Computed values

| formula | symmetry | method | net moment [μB/atom] |
|---|---|---|---|
| CsAuI2Cl | C2/m | DFT-PBE | 0.00 |